Simulation summary

low-cristobalite SiO2(101) (single-silanol coverage: 4.9 nm⁻²), band of the Si-O stretch of OH bonded to Si (mixed with the motion of the slab's own bonds; the highest in wavenumber of 3 such; one mode per cell) at the reacting site after the step O-H* + Si(nPr)(OMe)3 → O-Si(OMe)3* + C3H8, simulation cell of 1.6 nm² | DFT (PBEsol) (remark: such values missed their lab check in r2SCAN+rVV10; the product may have lower forms) | ν̃_harm: 1003 1/cm
dissociation of adsorbed CH3C(CH2)N into CH2C(CH2)N* and H* on Al-terminated NiAl(100) | optB88-vdW//rev-vdW-DF2 (remark: the same calculation in rev-vdW-DF2 missed its lab check) | forward activation barrier from the adsorbed reactant: 0.84 eV
CuAu-I Ga0.5Al0.5As, Al-site Nb (NbAl), ordered phase of the alloy, optimal growth conditions for incorporation, chemical potentials of -0.86 eV (Nb) and -0.52 eV (Al) relative to their elemental references | r²SCAN with HSE06 band edges (remark: not checked against measurements) | charge-state +2 formation energy (EF at the VB maximum): 1.69 eV | charge-state +1 formation energy (EF at the VB maximum): 1.81 eV | charge-state 0 formation energy (EF at the VB maximum): 2.38 eV | charge-state -1 formation energy (EF at the VB maximum): 4.40 eV | charge-state -2 formation energy (EF at the VB maximum): 6.86 eV | formation energy for EF in the middle of the band gap: 2.38 eV
bare monoclinic HfO2(-111), reaction InMe2* → InMe* + Me* (further dissociation; following InMe3 → InMe2* + Me*; the grafted In is bonded to two O of the surface), simulation cell of area 1.31 nm² | transition-state theory on RPBE//r²SCAN+rVV10 (remark: not checked against measurements) | log₁₀[k(100 °C)/s⁻¹] for the barrier-crossing step: -6.4 | log₁₀[k(200 °C)/s⁻¹] for the barrier-crossing step: -2.6 | log₁₀[k(300 °C)/s⁻¹] for the barrier-crossing step: -0.1 | log₁₀[k(400 °C)/s⁻¹] for the barrier-crossing step: 1.7
ordered Hf0.5Zr0.5O2 [#7], Ga–Y complex (GaHf–YHf), polar orthorhombic phase, Hf and Zr in alternate (001) planes, charge -1, spin 1/2, about C1 symmetry, nucleus: Zr with 7 O at 2.02 to 2.27 Å, 2.27 Å from the atom with the most spin | r²SCAN on HSE06 geometries (remark: a lower, rearranged state exists) | CQ(⁹¹Zr): -33.5 MHz | N↑ − N↓ in the atom's Voronoi cell: -0.008 electrons
pristine TiN(100), surface Ti atom (bonded to 5 N, and to Cl of the adsorbate; 0.1 Å below the adsorbate-free surface's top heavy atom; one of 3 alike) beside reacted PCl3 (split into Cl2P (on Ti) and Cl (on Ti)), adsorbate coverage of 0.86 per nm² | r²SCAN ΔSCF on r²SCAN+rVV10 geometries (remark: its lab check passed, but had no case like this; its calibration, in a metal, may not carry over; other products may be lower) | Ti 2p3/2 core-level binding energy relative to EF (calibrated against one experimental peak): 454.94 eV
hydroxylated wurtzite ZnO(10-10) bearing terminal OH, bridging OH and H2O at 3.0, 3.0 and 3.0 per nm² respectively, Si atom (in C4H12NSi; bonded to 2 H and N, and to O of the surface) of the adsorbed product of the step O-H* + SiH2(NEt2)2 → O-SiH2(NEt2)* + HNEt2, adsorbate coverage of 0.75 per nm² | HSE06 ΔSCF on r²SCAN+rVV10 geometries (remark: not checked against measurements; the product may have lower forms) | ΔEB(Si 2p3/2) referenced to Si bonded to 2 H and 2 N in gas-phase SiH2(NEt2)2: -0.63 eV
TiSi2 [Cmcm], Sb on Si's site, the lowest of the inequivalent sites, rich limits set by the pure elements or spontaneous vacancies, ignoring other compounds | PBEsol on r²SCAN geometries (remark: not checked against measurements) | solution energy of Sb under Ti-rich conditions, relative to bulk Sb: 0.69 eV | solution energy of Sb under Si-rich conditions, relative to bulk Sb: 1.70 eV
the reaction CH3OH* → CH3O* + H* on Ru(10-15) precovered with 2.2 tmm per nm², 1.35 nm² cell, tmm: trimethylenemethane | optB88-vdW//rev-vdW-DF2 (remark: the same calculation in rev-vdW-DF2 missed its lab check on clean surfaces' barriers; the layer has a lower arrangement that the search missed; counts from the reactant's rearranged layer; the top may be too high, as its layer is in a higher form than the reactant's; the search may have missed a lower arrangement of the layer) | transition-state destabilisation relative to the clean surface, both energies referenced to the gas (positive = less stable): 0.20 eV
single Sb adatom at a close-packed step of V(110) | transition-state theory on RPBE with PBEsol's prefactor (remark: the same calculation in r2SCAN+rVV10 missed its lab check on barriers; the program warned about an electronic state) | jump rate per path over the step edge to the lower terrace at 25 °C: 8.2e-06 s⁻¹ | jump rate per path over the step edge to the lower terrace at 100 °C: 0.026 s⁻¹ | jump rate per path over the step edge to the lower terrace at 250 °C: 250 s⁻¹ | jump rate per path over the step edge to the lower terrace at 400 °C: 41000 s⁻¹
amorphous indium-zinc oxide (1:5 In:Zn), O atom (bonded to 1 In and 2 Zn; 2.16 Å from the defect) at an O vacancy (charge +2; the missing O was bonded to 1 In and 3 Zn; nearest metals Zn at 2.0 Å, Zn at 2.2 Å, Zn at 2.5 Å, In at 2.6 Å and In at 3.3 Å) | r2SCAN meta-GGA (remark: not checked against measurements; a learned potential made the glass; without the cell's charged background, about 0.2 eV higher per unit of positive charge; with the core hole its sign may differ) | O 1s binding energy shift without final-state effects, relative to the O average in the defect-free film: 0.07 eV | initial-state O 1s core-level shift (CLS) from the same atom's binding energy in the pristine structure: 0.32 eV
amorphous indium-gallium oxide (1:5 In:Ga), O atom (bonded to 2 In and 1 Ga; 3.69 Å from the defect) at interstitial H (charge -1; as a hydroxyl; nearest metals In at 2.5 Å, Ga at 2.6 Å, Ga at 2.6 Å, In at 3.0 Å and Ga at 3.2 Å) | r2SCAN meta-GGA (remark: such values missed their lab check; a learned potential made the glass; metals trap two of the electrons, and in HSE06 such forms are almost never as stable as charge +1) | nuclear quadrupole coupling constant C_Q of ¹⁷O: 4.59 MHz | asymmetry parameter of the nuclear quadrupole interaction: 0.42
β-Si3N4(10-10) with 4.5 NH2 and 4.5 NH per nm², etch step (*N)3SiF + HF(g) → (*N)2SiF2 + *NH (HF breaking the Si-N back bond, with a neighbouring group of the surface as the proton's relay), 1.32 nm² cell | transition-state theory on RPBE//r²SCAN+rVV10 (remark: r2SCAN+rVV10 missed its lab check on barriers) | decadic logarithm of the barrier-crossing frequency per vacant site in s⁻¹ from the gas at 1 Torr and 250 °C: -10.7 | decadic logarithm of the barrier-crossing frequency per vacant site in s⁻¹ from the gas at 1 Torr and 600 °C: -5.3 | log10 of the rate constant in s⁻¹ for reaction from the adsorbed state at 25 °C: -20.4 | log10 of the rate constant in s⁻¹ for reaction from the adsorbed state at 250 °C: -6.3 | log10 of the rate constant in s⁻¹ for reaction from the adsorbed state at 600 °C: 1.3
C [#227], Si-vacancy complex (SiC–VC), charge 0, spin 1, about D3d symmetry, nucleus: Si with 6 C at 1.98 to 1.99 Å, part of the defect, 1.98 Å from the atom with the most spin | HSE06 hybrid DFT | N↑ − N↓ in the atom's Voronoi cell: 0.027 electrons | site-projected net spin of s character (PAW sphere): -0.021 electrons | integrated p spin density inside the atomic PAW sphere: -0.048 electrons | integrated d spin density inside the atomic PAW sphere: 0.095 electrons
non-crystalline In–Ga–Zn oxide with [In]:[Ga]:[Zn] = 1:3:6, Zn atom (bonded to 4 O; 3.70 Å from the defect) at an O vacancy with one H 3.6 Å away (charge -1; as H on metal; the missing O was bonded to 4 Zn; the metals nearest to the vacant site are Zn at 1.6 Å, In at 1.6 Å, Zn at 1.9 Å, Zn at 3.3 Å and Zn at 3.5 Å) | HSE06 on r²SCAN geometries (remark: such values missed their lab check; a learned potential made the glass; metals trap two of the electrons, and in HSE06 such forms are almost never as stable as charge +1) | electric quadrupole interaction constant C_Q(⁶⁷Zn): 18.1 MHz
non-crystalline In–Ga–Zn oxide with [In]:[Ga]:[Zn] = 2:1:1, Zn atom (bonded to 4 O; 3.98 Å from the defect) at an O vacancy with one H 2.9 Å away (charge -1; as H on metal; the missing O was bonded to 2 In, 1 Ga and 1 Zn; the metals nearest to the vacant site are Ga at 1.6 Å, In at 1.9 Å, Zn at 2.3 Å, In at 2.3 Å and Zn at 3.0 Å) | LAK on r²SCAN geometries (remark: such values missed their lab check; a learned potential made the glass; it may ionize in a larger cell; metals trap two of the electrons, and in HSE06 such forms are almost never as stable as charge +1; the sign means little, as η is near 1) | electric quadrupole interaction constant C_Q(⁶⁷Zn): -12.7 MHz
polar Pca2₁ orthorhombic ZrO2, (101) orientation, -3% biaxial strain, uniform P reversal, +P → tetragonal → -P | HSE06 on r²SCAN+rVV10 geometries (remark: not checked against measurements) | polarization reversal barrier: 11.3 meV per formula unit
amorphous gallium-zinc oxide (2:1 Ga:Zn), O atom (bonded to 1 Ga and 2 Zn at 1.81 to 1.93 Å), defect-free, melt-quenched sample 6 | LAK on r²SCAN geometries (remark: such values missed their lab check; a learned potential made the glass) | nuclear quadrupole coupling constant C_Q of ¹⁷O: 4.77 MHz
aqueous cleavage of the Ge-H bond of GeH2(GeH3)-H (a cluster model of germanium) by HF with H3O⁺, with 3 extra waters treated explicitly, 1 mol L⁻¹ preassembled etchant, direct pathway involving no adduct | ωB97M-V/SMD//B3LYP-D4 (remark: this method missed its lab check; ωB97M-V's barriers for Ge and SiGe are far above those from measured etch rates) | Δ‡G at 25 °C (greatest increase from the reactants or any preceding local minimum): 134.5 kJ mol⁻¹ | log10 k (Eyring, per bond, k in s⁻¹, 25 °C, 1 M preassociated etchant): -10.8
MgO [#225], B–B complex (BMg–BMg), charge -1, spin 1/2, about C2v symmetry, nucleus: Mg with 6 O at 2.05 to 2.20 Å, 2.7 Å from the atom with the most spin, mean of 4 alike | HSE06 hybrid DFT (remark: the isotropic part lacks core polarization) | ²⁵Mg A-tensor eigenvalue closest to zero: 0.69 MHz | intermediate-magnitude principal value of the ²⁵Mg hyperfine tensor: 0.96 MHz | magnesium-25 hyperfine interaction along the principal axis of strongest coupling: 1.13 MHz
bare tetragonal W2N(001), of the β-Mo2N type, etch step *NH + HCl(g) → Cl (on 2 W) + *NH-H (HCl splitting its H-Cl bond; once the site has reacted with 1 HCl), cell area 1.46 nm² | r²SCAN+rVV10 (remark: the product is barely a minimum; the reference surface relaxed to a lower form; the surface is metastable, as it has a lower form) | bond length of the newly formed N–H bond in the product state: 1.07 Å
the gas-phase ligand exchange CrO2Cl2 + SiH2Cl2 → CrH(O)2Cl + SiHCl3 | PBE0-D3(BJ)//ωB97X-D3(BJ) (remark: not checked against measurements) | enthalpy of the singlet transition state relative to the separated reactants at 298 K: 89.9 kJ mol⁻¹
HfO2/SiO2 on Si(001), O atom (bonded to 3 Hf at 2.01 to 2.11 Å; 2.5 Å from the defect's centre; 4.5 Å into the amorphous HfO2 from the SiO2/HfO2 interface nearest the channel's upper face) at an O vacancy (charge 0; 3.5 Å into the amorphous HfO2 from the SiO2/HfO2 interface nearest the channel's upper face) in a stack | PBEsol ΔSCF on HSE06 geometries (remark: atoms' shifts narrowly missed their lab check; one small model of the interface; a final state kept from drawing electrons into an empty level; includes this model's interface dipole) | O 1s core-level shift relative to the mean binding energy inside the defect-free amorphous SiO2 on the channel's upper face: -1.45 eV | initial-state part of the O 1s shift relative to the mean line inside the amorphous SiO2 on the channel's upper face without the defect: -0.15 eV | screening contribution to the O 1s CLS vs. the mean line in defect-free amorphous SiO2 on the upper face of the channel: -1.30 eV
rhombohedral MoS2, C in an interstitial position (C_i), atoms exchanged with reservoirs of the pure elements | rev-vdW-DF2 with HSE06 band edges (remark: a lower state may be missing; not checked against measurements) | thermodynamically stable charge state at EF = E_VBM + Eg/2: -1 e
ZB GaAs, Mg–vacancy complex (MgGa–VAs), charge +1, spin 1/2, about C3v symmetry, nucleus: Ga with 3 As at 2.42 to 2.43 Å, with the most spin, mean of 3 alike | HSE06 hybrid DFT (remark: this charge is never the stable one; not fully relaxed) | N↑ − N↓ in the atom's Voronoi cell: 0.183 electrons | site-projected net spin of s character (PAW sphere): 0.006 electrons | integrated p spin density inside the atomic PAW sphere: 0.072 electrons | integrated d spin density inside the atomic PAW sphere: 0.002 electrons
ZnO in the P63mc structure containing 5.9×10²⁰ boron impurities per cubic centimeter on 1.39% of the zinc lattice positions, periodically doped with neutral impurities, r2SCAN cell parameters from before doping, excluding SOC | TASK on r²SCAN geometries (remark: the same calculation in HSE06 missed its lab check) | Drude effective mass in the c direction of the dopant-free host with the same number of electrons in rigid bands: 0.386 m_0 | m_opt,⊥c (undoped host, RBA, matched electron concentration): 0.404 m_0
solid Cu(C11H19O2)(C8H18Si2) (C11H19O2 has SMILES CC(C)CC(=O)C=C([O-])C(C)(C)C, C8H18Si2 has SMILES C[Si](C)(C)C#C[Si](C)(C)C), molecular crystal, space group P21/c, Z = 4 in the primitive cell | r²SCAN+rVV10//rev-vdW-DF2 (remark: the same calculation in rev-vdW-DF2 missed its lab check on differences between like compounds; melting and decomposition are ignored; a very soft mode may overstate the entropy and pressure) | log10 VP (Pa, 75 °C): -0.9 | log10 VP (Pa, 125 °C): 1.8
hydrogen-terminated germanium (100) in the 2×1 reconstruction (one H at each end of every dimer), recoil ejection of H from the surface, H recoil at polar 50° from the outward normal, random open azimuth, H outermost with 1 H-Ge bond to the surface, 1.28 nm² slab cell, 0 K | r2SCAN meta-GGA | initial length of the H–Ge bond to the surface: 1.55 Å | Bader effective charge of the struck hydrogen atom before momentum transfer: -0.28 e
cubic InP [#216], In antisite on the P site (InP), charge +2, spin 1, about C3v symmetry, nucleus: In with 4 P at 2.55 to 2.59 Å, 6.3 Å from the atom with the most spin, mean of 3 alike | DD-PBE0 on HSE06 geometries (remark: the ground state is unsure; the isotropic part lacks core polarization) | isotropic part of the ¹¹⁵In hyperfine interaction: 21.6 MHz | ¹¹⁵In dipolar hyperfine coupling T (A∥ = A_iso + 2T): 3.06 MHz
zinc-blende BN, zinc substituting for boron, charge 0, spin 1/2, about C3v symmetry, nucleus: B with 4 N at 1.53 to 1.57 Å, 1.53 Å from the atom with the most spin, mean of 3 alike | HSE06 hybrid DFT (remark: in a test radical the isotropic part was over 25% off the all-electron value) | a_iso(¹¹B): -15.9 MHz | axial part b of the boron-11 hyperfine tensor (where A∥ = a + 2b): 1.56 MHz
zircon-type HfSiO4, vacancy-mediated S diffusion on the O sublattice, path: the lowest for long-range travel, charge +2 | DFT (PBEsol) (remark: not checked against measurements) | lowest principal component of the activation elastic dipole tensor, transition state minus the orientation average of the ground state (positive if the crystal expands): -10.0 eV | middle eigenvalue of ΔP = P_saddle − ⟨P_ground state⟩, with ⟨ ⟩ the average over orientations (positive for lattice expansion): 11.3 eV | highest principal value of the activation elastic dipole tensor (saddle point minus orientation-averaged ground state, positive for expansion): 17.9 eV
single Nb atom on unsupported 1H-phase WSe2 monolayer with a pore left by removing one W and its full shell of six Se | RPBE on r²SCAN+rVV10 geometries (remark: the same calculation in r2SCAN+rVV10 missed its lab check; the top is a crossing of two electronic states; includes a lasting relaxation of the sheet; the empty opening is metastable) | saddle-point energy for permeation relative to the free atom: -7.36 eV | energy difference between the penetration transition state and an adatom on the pristine sheet, positive if the transition state is higher: -6.14 eV